First-principles data

Crystal, Space group, System, Theory, Remark, Result
MnCuCs2Cl6(100), I4/mmm, 7.2 Å thick film, HSE06 hybrid DFT, -, calculated VBM–CBM gap 0.56 eV
In3Ag13, Amm2, -, OFR2, doubtful, average DOS within approximately ±0.4 eV of the Fermi level 0.265 states/eV per atom
GaZnIr2, Fm-3m, "Ge_{Ga} defect, 1 in every 8 substituted", mBEEF, -, average DOS within approximately ±0.4 eV of the Fermi level 0.267 states/eV per atom
Al4Cu, I4/mmm, -, WC, "doubtful: the k-mesh, or the interpolation on it, may be too coarse", average DOS within approximately ±0.4 eV of the Fermi level 0.315 states/eV per atom
GaY3Se4S2, P1, -, r2SCAN meta-GGA, -, heat of formation -1.88 eV/atom
Pb7S5SeTe, Cm, "neutral S vacancy (site 3 of 5), 42-atom cell, from the pure elements", r2SCAN meta-GGA, -, defect formation enthalpy ΔH_f 2.49 eV
Mg5YAg6, P2/m, -, HSE06 hybrid DFT, -, heat of formation -0.23 eV/atom
VNbCSn(11-20), P-6m2, 7.9 Å thick film, r2SCAN meta-GGA, -, workfunction 3.98 eV
Nb3Ta2HfN6, P-6m2, "Hf_{Ta}^{0} defect, 48-atom supercell, referenced to the pure elements", r2SCAN meta-GGA, doubtful, defect formation enthalpy ΔH_f -1.03 eV
NbYN2, P63/mmc, "vanadium at the niobium position, 1 in every 8 substituted", HSEsol, "doubtful: the average over energy may be far from the value at the Fermi level itself, and can even change the other way", average DOS within approximately ±0.4 eV of the Fermi level 0.012 states/eV per atom
Sr4Au3Bi, I4/mmm, "neutral Au vacancy (8-fold site), 32-atom cell", WC, -, average DOS within approximately ±0.4 eV of the Fermi level 0.530 states/eV per atom
MgRb2Cl2Br2(100), I4/mmm, 12.5 Å thick film, r2SCAN meta-GGA, -, surface formation energy 0.24 J/m2
SbAsO3, P21/c, "2D sheet, 3 layers thick", DFT-LDA, -, ionization energy 6.08 eV
ordered Sn6Ge0.5Si0.5O8, P3m1, "Sn_{i}^{0} defect, 30-atom supercell, referenced to the pure elements", SevenNet-l3i5 (machine-learned potential), -, defect formation enthalpy ΔH_f 0.94 eV
Li3HTeO4, P21/m, "V_{Te}^{0} defect, supercell of 36 atoms", r2SCAN+D3(BJ), -, average nearest-neighbor outward relaxation at the defect site 0.271 Å; largest host-atom relaxation distance 1.543 Å
InY5Te4, -, "slab cut parallel to the (001) plane, slab thickness of about 9 Å, surface indexed in the ordered cell", HISS, -, calculated VBM–CBM gap 0.00 eV
Ir3Mo, P63/mmc, "Rh_{Mo} defect, 1 in every 6 substituted", PBEsol+SOC, doubtful: it includes the strain energy of another functional's geometry, substitutional energy 1.65 eV
SrSiAs2(110), I-42d, 5.0 Å thick film, HSE06 hybrid DFT, -, ionization energy 4.76 eV
NbTiHf2N4, R3m, -, r2SCAN meta-GGA, -, heat of formation -1.70 eV/atom
ZnAuLaAs2, P3m1, "Ga_{Zn} defect, 1 in every 9 substituted", GGA-PBEsol, -, substitutional energy 0.47 eV
EuNiGe3, I4mm, -, r2SCAN meta-GGA, -, volume 18.4 Å³ per atom
Pd5Mg2P2, P4/mmm, "Au_{Pd} defect (14-fold site), 1 in every 20 substituted", HISS, -, average DOS within approximately ±0.4 eV of the Fermi level 0.172 states/eV per atom
Zr3ZnO, Cmcm, "(110) surface, 6.5 Å film", DFT-LDA, -, calculated VBM–CBM gap 0.00 eV
CsKO, C2/m, "(001) surface, 20.3 Å film", HSE06 hybrid DFT, -, calculated E_g (direct) 1.441 eV